Calculations on C14H17FO4 in P-1, No. 2 with r2SCAN+rVV10 yield a per-atom electron population of the occupied F(2p) states of 5.2 and an occupied F 2p band center relative to the valence band maximum of -5.91 eV. With r2SCAN, we obtain for Na4U3RuN8 in R-3m, No. 166 a per-atom electron population of the occupied U(6d) states of 1.9, an occupied U 6d band center relative to the valence band maximum of -4.10 eV, a per-atom electron population of the occupied U(5f) states of 2.6, an occupied U 5f band center relative to the valence band maximum of -2.44 eV, a per-atom electron population of the occupied Ru(4d) states of 6.7 and an occupied Ru 4d band center relative to the valence band maximum of -1.77 eV. With r2SCAN+rVV10, we obtain for CaPt2Bi2 in P2_1/m, No. 11 a per-atom electron population of the occupied Pt(5d) states of 9.2, an occupied Pt 5d band centre relative to E_F of -3.33 eV, a per-atom electron population of the occupied Bi(6s) states of 1.8, an occupied Bi 6s band centre relative to E_F of -11.35 eV, a per-atom electron population of the occupied Bi(6p) states of 3.4 and an occupied Bi 6p band centre relative to E_F of -3.57 eV. Calculations on silver yttrium molybdate in I-4m2, No. 119 with r2SCAN yield a per-atom electron population of the occupied Ag(4d) states of 9.9, an occupied Ag 4d band center relative to the valence band maximum of -1.23 eV, a per-atom electron population of the occupied Y(4d) states of 1.1, an occupied Y 4d band center relative to the valence band maximum of -4.45 eV, a per-atom electron population of the occupied Mo(4d) states of 3.4 and an occupied Mo 4d band center relative to the valence band maximum of -5.40 eV. Calculations on In2Sn5 in Immm, No. 71 with r2SCAN yield a per-atom electron population of the occupied In(5s) states of 1.3, an occupied In 5s band centre relative to E_F of -4.80 eV, a per-atom electron population of the occupied In(5p) states of 1.7, an occupied In 5p band centre relative to E_F of -3.73 eV, a per-atom electron population of the occupied Sn(5s) states of 1.6 and an occupied Sn 5s band centre relative to E_F of -6.61 eV. Calculations on SrZn6Ga2 in P4/mmm with r2SCAN yield a per-atom electron population of the occupied Zn(3d) states of 10, an occupied Zn 3d band centre relative to E_F of -7.84 eV, a per-atom electron population of the occupied Ga(4s) states of 1.5, an occupied Ga 4s band centre relative to E_F of -6.69 eV, a per-atom electron population of the occupied Ga(4p) states of 3.3 and an occupied Ga 4p band centre relative to E_F of -2.88 eV. With r2SCAN, we obtain for La2Rh2Al in Cmce, No. 64 a per-atom electron population of the occupied Al(3p) states of 2.0 and an occupied Al 3p band centre relative to E_F of -2.55 eV. With r2SCAN, we obtain for CsYBe2F8 in R32, No. 155 a per-atom electron population of the occupied Cs(5p) states of 5.9, an occupied Cs 5p band center relative to the valence band maximum of -3.70 eV, a per-atom electron population of the occupied Y(4d) states of 0.9, an occupied Y 4d band center relative to the valence band maximum of -2.98 eV, a per-atom electron population of the occupied F(2p) states of 5.6 and an occupied F 2p band center relative to the valence band maximum of -1.90 eV. With r2SCAN, we obtain for Sr2Cu4AgGe3 in P-4m2, No. 115 a per-atom electron population of the occupied Cu(3d) states of 9.7, an occupied Cu 3d band centre relative to E_F of -3.12 eV, a per-atom electron population of the occupied Ag(4d) states of 9.9, an occupied Ag 4d band centre relative to E_F of -5.23 eV, a per-atom electron population of the occupied Ge(4s) states of 1.6 and an occupied Ge 4s band centre relative to E_F of -8.52 eV. With r2SCAN+rVV10, we obtain for RbAg2VCl8 in P-1 a per-atom electron population of the occupied Rb(4p) states of 6.0, an occupied Rb 4p band center relative to the valence band maximum of -9.43 eV, a per-atom electron population of the occupied Ag(4d) states of 9.7, an occupied Ag 4d band center relative to the valence band maximum of -2.47 eV, a per-atom electron population of the occupied V(3d) states of 3.4 and an occupied V 3d band center relative to the valence band maximum of -3.07 eV. With r2SCAN, we obtain for SnGe(PO4)2 in C2/m a per-atom electron population of the occupied Sn(5s) states of 1.9, an occupied Sn 5s band center relative to the valence band maximum of -3.12 eV, a per-atom electron population of the occupied Sn(5p) states of 0.8, an occupied Sn 5p band center relative to the valence band maximum of -3.90 eV, a per-atom electron population of the occupied Ge(4s) states of 0.6 and an occupied Ge 4s band center relative to the valence band maximum of -10.20 eV. Calculations on Ta2MoCr in P4/mmm with r2SCAN yield a per-atom electron population of the occupied Ta(5d) states of 3.9, an occupied Ta 5d band centre relative to E_F of -2.14 eV, a per-atom electron population of the occupied Mo(4d) states of 5.4, an occupied Mo 4d band centre relative to E_F of -2.08 eV, a per-atom electron population of the occupied Cr(3d) states of 5.2 and an occupied Cr 3d band centre relative to E_F of -1.52 eV. With r2SCAN+rVV10, we obtain for Sr3CaAs2N in Immm, No. 71 a per-atom electron population of the occupied As(4s) states of 1.8, an occupied As 4s band centre relative to E_F of -8.99 eV, a per-atom electron population of the occupied As(4p) states of 4.8, an occupied As 4p band centre relative to E_F of -0.84 eV, a per-atom electron population of the occupied N(2p) states of 4.7 and an occupied N 2p band centre relative to E_F of -1.25 eV. Calculations on Ra2Ni(OH)6 in P21/c with r2SCAN+U yield a per-atom electron population of the occupied Ni(3d) states of 8.2, an occupied Ni 3d band center relative to the valence band maximum of -2.19 eV, a per-atom electron population of the occupied O(2p) states of 5.2, an occupied O 2p band center relative to the valence band maximum of -2.57 eV, a per-atom electron population of the occupied H(1s) states of 0.3 and an occupied H 1s band center relative to the valence band maximum of -5.47 eV. With r2SCAN, we obtain for Zr6NiIr5 in Immm a per-atom electron population of the occupied Zr(4d) states of 3.0, an occupied Zr 4d band centre relative to E_F of -3.30 eV, a per-atom electron population of the occupied Ni(3d) states of 8.9, an occupied Ni 3d band centre relative to E_F of -1.97 eV, a per-atom electron population of the occupied Ir(5d) states of 8.0 and an occupied Ir 5d band centre relative to E_F of -3.54 eV. Calculations on Ba2ZrSnO6 in Fm-3m, No. 225 with r2SCAN yield a per-atom electron population of the occupied Ba(5p) states of 5.9, an occupied Ba 5p band center relative to the valence band maximum of -10.44 eV, a per-atom electron population of the occupied Zr(4d) states of 1.9, an occupied Zr 4d band center relative to the valence band maximum of -2.71 eV, a per-atom electron population of the occupied Sn(5s) states of 0.6 and an occupied Sn 5s band center relative to the valence band maximum of -6.15 eV. Calculations on Ag3(NO3)2(SCN) in P-1, No. 2 with r2SCAN yield a per-atom electron population of the occupied Ag(4d) states of 9.9, an occupied Ag 4d band center relative to the valence band maximum of -2.25 eV, a per-atom electron population of the occupied C(2p) states of 2.1, an occupied C 2p band center relative to the valence band maximum of -4.98 eV, a per-atom electron population of the occupied N(2p) states of 2.4 and an occupied N 2p band center relative to the valence band maximum of -6.89 eV. With r2SCAN, we obtain for Sn3(P2O7)2 in P2_1/c, No. 14 a per-atom electron population of the occupied Sn(5s) states of 1.4, an occupied Sn 5s band center relative to the valence band maximum of -3.60 eV, a per-atom electron population of the occupied Sn(5p) states of 0.9, an occupied Sn 5p band center relative to the valence band maximum of -4.44 eV, a per-atom electron population of the occupied P(3p) states of 1.1 and an occupied P 3p band center relative to the valence band maximum of -6.14 eV. Calculations on KSrScBr6 in P-31c with r2SCAN+rVV10 yield a per-atom electron population of the occupied K(3p) states of 6.0, an occupied K 3p band center relative to the valence band maximum of -11.73 eV, a per-atom electron population of the occupied Sc(3d) states of 1.5, a per-atom electron population of the occupied Br(4p) states of 5.6 and an occupied Br 4p band center relative to the valence band maximum of -1.16 eV. Calculations on Ba2Pd4CuGe3 in P-4m2, No. 115 with r2SCAN yield a per-atom electron population of the occupied Ge(4s) states of 1.6, an occupied Ge 4s band centre relative to E_F of -8.53 eV, a per-atom electron population of the occupied Ge(4p) states of 3.1 and an occupied Ge 4p band centre relative to E_F of -2.82 eV. Calculations on MgPd2Au6 in P4_2/mnm, No. 136 with r2SCAN yield a per-atom electron population of the occupied Pd(4d) states of 9.5, an occupied Pd 4d band centre relative to E_F of -2.35 eV, a per-atom electron population of the occupied Au(5d) states of 9.8 and an occupied Au 5d band centre relative to E_F of -4.38 eV. With r2SCAN, we obtain for V3CP in Cmcm a per-atom electron population of the occupied V(3d) states of 4.0, an occupied V 3d band centre relative to E_F of -2.71 eV, a per-atom electron population of the occupied C(2p) states of 3.3, an occupied C 2p band centre relative to E_F of -4.61 eV, a per-atom electron population of the occupied P(3p) states of 3.7 and an occupied P 3p band centre relative to E_F of -5.22 eV. With r2SCAN+rVV10, we obtain for TaOSe in P21/c a per-atom electron population of the occupied Ta(5d) states of 3.1, an occupied Ta 5d band center relative to the valence band maximum of -3.75 eV, a per-atom electron population of the occupied O(2p) states of 4.8, an occupied O 2p band center relative to the valence band maximum of -5.63 eV, a per-atom electron population of the occupied Se(4p) states of 4.3 and an occupied Se 4p band center relative to the valence band maximum of -3.06 eV. Calculations on AcIO5 in C2/c with r2SCAN yield a per-atom electron population of the occupied O(2p) states of 4.8 and an occupied O 2p band center relative to the valence band maximum of -2.26 eV.